Computed values

When SrMg2Bi2 intermetallic (I4/mmm, #139) (+2% biaxial strain in the (001) plane, other dimensions held) is calculated with PBEsol (remark: without LO-TO splitting), the maximum zone-center phonon frequency (no LO-TO splitting) is 230 1/cm.
When ZnSiSb2 (Pna21, #33) is calculated with vdW-DF2, the formation energy from the elements is 0.02 eV per atom.
We ran vdW-DF3-opt2 on RbCaCO3F (P-6m2, #187) and found that its effective mass of electrons is 0.56 m₀.
When the barium lead tin oxide BaPbSnO4 (Cmcm, #63) is calculated with PBEsol, the mean atomic volume is 15.6 Å³ per atom.
When Pt3SSe2Te3 (P3m1, #156) (+3% uniaxial strain along [1-100]) is calculated with HSE06+D3(BJ) (remark: doubtful), the DOS within ~0.2 eV of EF is 0.247 states/eV per atom.
We ran r2SCAN on the barium magnesium nitride BaMgN12 (F222, #22) (remark: doubtful: the cell and its end members may not have kept one structure) and found that its BaN6–MgN6 mixing energy (Fddd endmembers as reference) is 38.59 meV per atom.
We ran PBEsol on the calcium magnesium oxide Ca2MgO3 (Immm, #71) and found that its mean atomic volume is 12.2 Å³ per atom.
We ran PBEsol on GdY3O4F4 (Cm, #8) and found that its longitudinal sound velocity vl (polycrystalline) is 6.201 km s⁻¹, its transverse wave speed cT in a polycrystalline solid is 3.320 km s⁻¹ and its ΘD (elastic) is 468.6 K.
We ran r2SCAN on ordered MgSe0.25Te0.75 (P-4m2, #115) and found that its formation energy from the elements is -1.15 eV per atom.
We ran r2SCAN+D3(BJ) on the hafnium tin platinum selenide HfSnPt2Se8 (P2/m, #10) (+2.4% uniaxial strain along [100], other dimensions held) (remark: without LO-TO splitting) and found that its maximum zone-center phonon frequency (no LO-TO splitting) is 235 1/cm.
When the barium gallium vanadium oxide Ba2GaVO6 (Fm-3m, #225) is calculated with PBEsol (remark: without LO-TO splitting), the maximum zone-center phonon frequency (no LO-TO splitting) is 723 1/cm.
We ran r2SCAN+rVV10 on ordered Cd0.25Mg0.75O (P-4m2, #115) and found that its mean atomic volume is 12.8 Å³ per atom.